DFT results

Within MN15-L, substitutional P on the O site (site 4 of 4) in NaI3O8 [#81] (6.25% P) is found to have a M_tot per cell of 1 Bohr magnetons and a largest atomic spin magnetic moment of 0.413 Bohr magnetons.
Substitutional Bi on the Cd site in MgCdZn2O4 [#160] (1 in 4) was studied in DFT (PBEsol) (remark: doubtful), where its M_tot per cell equals 0.132 Bohr magnetons and its largest atomic spin magnetic moment equals 0.009 Bohr magnetons.
Substitutional As on the O site in RbLiO [#62] (1 in 8) was studied in WC, where its M_tot per cell equals 1 Bohr magnetons and its largest atomic spin magnetic moment equals 0.620 Bohr magnetons.
Substitutional Ir on the Ca site in monoclinic CaGe2O5 (1 in 4) was studied in SCAN+rVV10, where its M_tot per cell equals 1 Bohr magnetons and its largest atomic spin magnetic moment equals 0.779 Bohr magnetons.
Within r2SCAN meta-GGA, substitutional Cl on the Ge site in B20 RuGe (1 in 16) (remark: doubtful) is found to have a M_tot per cell of 1 Bohr magnetons and a largest atomic spin magnetic moment of 0.231 Bohr magnetons.
The neutral Hf vacancy in CsRbAg2HfSe4 [#3] (36-atom cell) was studied in TM, where its M_tot per cell equals 0.000 Bohr magnetons and its largest atomic spin magnetic moment equals 0.233 Bohr magnetons.
Within DFT (PBEsol), Ag substituting for Ru in RuCoCu2 [P4/mmm] (1 in 9) (remark: doubtful) is found to have a M_tot per cell of 18.09 Bohr magnetons.
Within r2SCAN meta-GGA, substitutional Sr on the K site (site 2 of 2) in K2Li4AsSb [#25] (1 in 8) is found to have a M_tot per cell of 0.926 Bohr magnetons and a largest atomic spin magnetic moment of 0.144 Bohr magnetons.
The neutral Pt vacancy (site 3 of 5) in MoCrPt14 [#123] (32-atom cell) was studied in r2SCAN meta-GGA (remark: doubtful), where its M_tot per cell equals 4.937 Bohr magnetons.
Within r2SCAN meta-GGA, a neutral Co antisite on the Ag site in Mo6CoAg [#200] (32-atom cell) (remark: doubtful) is found to have a M_tot per cell of 10.95 Bohr magnetons.
Substitutional Ga on the Ge site in cubic In2Ge2O7 (1 in 8) was studied in mBEEF, where its M_tot per cell equals 1 Bohr magnetons and its largest atomic spin magnetic moment equals 0.071 Bohr magnetons.
Substitutional N on the O site (next to 1 W) in WO3 [#185] (1 in 18) was studied in TPSS, where its M_tot per cell equals 1 Bohr magnetons and its largest atomic spin magnetic moment equals 0.505 Bohr magnetons.
Substitutional Mn on the Y site in Y2C3N6 [#12] (25% Mn) was studied in r2SCAN meta-GGA, where its M_tot per cell equals 4 Bohr magnetons and its largest atomic spin magnetic moment equals 3.737 Bohr magnetons.
Substitutional Al on the Pb site in alpha-PbO2 (1 in 8) was studied in mTASK, where its M_tot per cell equals 1 Bohr magnetons and its largest atomic spin magnetic moment equals 0.494 Bohr magnetons.
Substitutional Cd on the Na site in NaBTiO4 [#82] (1 in 5) was studied in r2SCAN+rVV10, where its M_tot per cell equals 1 Bohr magnetons and its largest atomic spin magnetic moment equals 0.324 Bohr magnetons.
Within r2SCAN+D3(BJ)-ATM, substitutional Zn on the B site in Ba2MgB2O6 [#166] (1 in 8) is found to have a M_tot per cell of 1 Bohr magnetons and a largest atomic spin magnetic moment of 0.202 Bohr magnetons.
La substituting for Zr in reidite (ZrSiO4) [I41/a] (1 in 4) was studied in DFT (PBEsol), where its M_tot per cell equals 0.991 Bohr magnetons and its largest atomic spin magnetic moment equals 0.140 Bohr magnetons.
Substitutional P on the S site in GdTlS2 [#166] (25% P) was studied in AM05+U (remark: doubtful), where its M_tot per cell equals 14.02 Bohr magnetons and its largest atomic spin magnetic moment equals 6.894 Bohr magnetons.
The neutral Cd vacancy (site 2 of 6) in Cd3ZnS4 [#6] (32-atom cell) was studied in r2SCAN meta-GGA (remark: doubtful: the moment doesn't fit the electron count, so bands are partly filled on this k-mesh), where its M_tot per cell equals 1.515 Bohr magnetons and its largest atomic spin magnetic moment equals 0.260 Bohr magnetons.
Within Hartree-Fock, Fe substituting for In (site 3 of 3) in In6NPAs4 [C2] (1 in 24) is found to have a M_tot per cell of 3 Bohr magnetons and a largest atomic spin magnetic moment of 4.502 Bohr magnetons.
Hf substituting for Ca in CaWO4 [I41/a] (10% Hf) was studied in r2SCAN meta-GGA, where its M_tot per cell equals 2 Bohr magnetons.
Substitutional Cs on the Ba site in rock-salt BaO [#225] (1 in 27) was studied in r2SCAN meta-GGA, where its M_tot per cell equals 0.964 Bohr magnetons and its largest atomic spin magnetic moment equals 0.166 Bohr magnetons.
Substitutional N on the O site (next to 1 Cd and 5 Mg) in Mg3CdO4 [#65] (1 in 16) was studied in DFT (PBEsol), where its M_tot per cell equals 1 Bohr magnetons and its largest atomic spin magnetic moment equals 0.457 Bohr magnetons.
Substitutional Rh on the Fe site in FeAl2 [#70] (1 in 16) was studied in MGGAC (remark: doubtful: the moment doesn't fit the electron count, so bands are partly filled on this k-mesh), where its M_tot per cell equals 18.85 Bohr magnetons and its largest atomic spin magnetic moment equals 1.766 Bohr magnetons.